{"compound": "tetragonal barium tetrafluorostannate", "system": "negative charge carriers (e⁻)", "method": "HSE06+SOC", "thermoelectric power at 900 K and a carrier density of 1e+18 cm⁻³ [μV K⁻¹]": -662, "thermoelectric power at 900 K and a carrier density of 1e+19 cm⁻³ [μV K⁻¹]": -463, "thermoelectric power at 900 K and a carrier density of 1e+20 cm⁻³ [μV K⁻¹]": -265, "thermoelectric power at 900 K and a carrier density of 1e+21 cm⁻³ [μV K⁻¹]": -80}
{"compound": "YCu2InO4", "space_group": "P-3m1, #164", "system": "negative charge carriers (e⁻)", "method": "r2SCAN+SOC", "remark": "The undoped crystal's own electrons and holes change the coefficient by 10 μV/K or more up to 10¹⁸ per cm³ at 900 K, and the second set's often at heavier doping and lower temperature too. Those values hang on the gap, and on giving electrons and holes the same relaxation time. r2SCAN usually makes a gap too narrow. HSE06 gives these bands a gap of 1.89 eV", "thermoelectric power at 900 K and a carrier density of 1e+18 cm⁻³ [μV K⁻¹]": -380, "thermoelectric power at 900 K and a carrier density of 1e+19 cm⁻³ [μV K⁻¹]": -361, "thermoelectric power at 900 K and a carrier density of 1e+20 cm⁻³ [μV K⁻¹]": -177}
{"compound": "α-Ga4GeO8", "space_group": "C2/m, #12", "system": "negative charge carriers (e⁻)", "method": "HSE06+SOC", "thermoelectric power at 900 K and a carrier density of 1e+18 cm⁻³ [μV K⁻¹]": -479, "thermoelectric power at 900 K and a carrier density of 1e+19 cm⁻³ [μV K⁻¹]": -284, "thermoelectric power at 900 K and a carrier density of 1e+20 cm⁻³ [μV K⁻¹]": -115}
{"compound": "TlLuTe2", "space_group": "R-3m, #166", "system": "hole transport", "method": "r2SCAN+SOC", "remark": "The undoped crystal's own electrons and holes change the coefficient by 10 μV/K or more up to 10¹⁸ per cm³ at 900 K, and the second set's often at heavier doping and lower temperature too. Those values hang on the gap, and on giving electrons and holes the same relaxation time. r2SCAN usually makes a gap too narrow. HSE06 gives these bands a gap of 0.79 eV", "thermoelectric power at 900 K and a carrier density of 1e+18 cm⁻³ [μV K⁻¹]": 196, "thermoelectric power at 900 K and a carrier density of 1e+19 cm⁻³ [μV K⁻¹]": 237, "thermoelectric power at 900 K and a carrier density of 1e+20 cm⁻³ [μV K⁻¹]": 97}
{"compound": "Zn8Se7S", "space_group": "F-43m", "system": "holes", "method": "r2SCAN+SOC", "thermoelectric power at 900 K and a carrier density of 1e+18 cm⁻³ [μV K⁻¹]": 674, "thermoelectric power at 900 K and a carrier density of 1e+19 cm⁻³ [μV K⁻¹]": 476, "thermoelectric power at 900 K and a carrier density of 1e+20 cm⁻³ [μV K⁻¹]": 284, "thermoelectric power at 900 K and a carrier density of 1e+21 cm⁻³ [μV K⁻¹]": 124}
{"compound": "Pb3ZrTi2O9", "space_group": "Cm, #8", "system": "hole transport", "method": "HSE06+SOC", "thermoelectric power at 900 K and a carrier density of 1e+18 cm⁻³ [μV K⁻¹]": 632, "thermoelectric power at 900 K and a carrier density of 1e+19 cm⁻³ [μV K⁻¹]": 434, "thermoelectric power at 900 K and a carrier density of 1e+20 cm⁻³ [μV K⁻¹]": 240, "thermoelectric power at 900 K and a carrier density of 1e+21 cm⁻³ [μV K⁻¹]": 81}
{"compound": "Ru2ZrSi", "space_group": "Fm-3m, #225", "system": "hole transport", "method": "r2SCAN+SOC", "remark": "The undoped crystal's own electrons and holes change the coefficient by 10 μV/K or more up to 10¹⁹ per cm³ at 600 K and up to 10¹⁹ at 900 K, and the second set's often at heavier doping and lower temperature too. Those values hang on the gap, and on giving electrons and holes the same relaxation time. HSE06 gives these bands a gap of 0.89 eV", "thermoelectric power at 900 K and a carrier density of 1e+18 cm⁻³ [μV K⁻¹]": 128, "thermoelectric power at 900 K and a carrier density of 1e+19 cm⁻³ [μV K⁻¹]": 168, "thermoelectric power at 900 K and a carrier density of 1e+20 cm⁻³ [μV K⁻¹]": 152}
{"compound": "LiTaO3", "space_group": "Pnma", "system": "electrons", "method": "HSE06+SOC", "thermoelectric power at 900 K and a carrier density of 1e+18 cm⁻³ [μV K⁻¹]": -646, "thermoelectric power at 900 K and a carrier density of 1e+19 cm⁻³ [μV K⁻¹]": -448, "thermoelectric power at 900 K and a carrier density of 1e+20 cm⁻³ [μV K⁻¹]": -255, "thermoelectric power at 900 K and a carrier density of 1e+21 cm⁻³ [μV K⁻¹]": -96}
{"compound": "TlSe-type In0.5Ga0.5Te", "space_group": "I4/mcm, #140", "system": "negative charge carriers (e⁻)", "method": "r2SCAN+SOC", "remark": "The undoped crystal's own electrons and holes change the coefficient by 10 μV/K or more up to 10²⁰ per cm³ at 300 K, up to 10²⁰ at 600 K and up to 10²⁰ at 900 K, and the second set's often at heavier doping and lower temperature too. Those values hang on the overlap, and on giving electrons and holes the same relaxation time. r2SCAN can close a real gap. HSE06 gives these bands a gap of 0.05 eV", "thermoelectric power at 900 K and a carrier density of 1e+18 cm⁻³ [μV K⁻¹]": -38, "thermoelectric power at 900 K and a carrier density of 1e+19 cm⁻³ [μV K⁻¹]": -43, "thermoelectric power at 900 K and a carrier density of 1e+20 cm⁻³ [μV K⁻¹]": -91, "thermoelectric power at 900 K and a carrier density of 1e+21 cm⁻³ [μV K⁻¹]": -70}
{"compound": "YNbO4", "space_group": "P2/c", "system": "electrons", "method": "r2SCAN+SOC", "thermoelectric power at 900 K and a carrier density of 1e+18 cm⁻³ [μV K⁻¹]": -796, "thermoelectric power at 900 K and a carrier density of 1e+19 cm⁻³ [μV K⁻¹]": -598, "thermoelectric power at 900 K and a carrier density of 1e+20 cm⁻³ [μV K⁻¹]": -400, "thermoelectric power at 900 K and a carrier density of 1e+21 cm⁻³ [μV K⁻¹]": -207}
{"compound": "Ag2ZnO4", "space_group": "I41/a, #88", "system": "negative charge carriers (e⁻)", "method": "r2SCAN+SOC", "remark": "The undoped crystal's own electrons and holes change the coefficient by 10 μV/K or more up to 10¹⁹ per cm³ at 900 K, and the second set's often at heavier doping and lower temperature too. Those values hang on the gap, and on giving electrons and holes the same relaxation time. r2SCAN usually makes a gap too narrow. HSE06 gives these bands a gap of 2.18 eV", "thermoelectric power at 900 K and a carrier density of 1e+18 cm⁻³ [μV K⁻¹]": -205, "thermoelectric power at 900 K and a carrier density of 1e+19 cm⁻³ [μV K⁻¹]": -532, "thermoelectric power at 900 K and a carrier density of 1e+20 cm⁻³ [μV K⁻¹]": -417, "thermoelectric power at 900 K and a carrier density of 1e+21 cm⁻³ [μV K⁻¹]": -219}
{"compound": "Ag2AuPS4", "space_group": "Fmm2", "system": "holes", "method": "r2SCAN+SOC", "thermoelectric power at 900 K and a carrier density of 1e+18 cm⁻³ [μV K⁻¹]": 724, "thermoelectric power at 900 K and a carrier density of 1e+19 cm⁻³ [μV K⁻¹]": 528, "thermoelectric power at 900 K and a carrier density of 1e+20 cm⁻³ [μV K⁻¹]": 334, "thermoelectric power at 900 K and a carrier density of 1e+21 cm⁻³ [μV K⁻¹]": 164}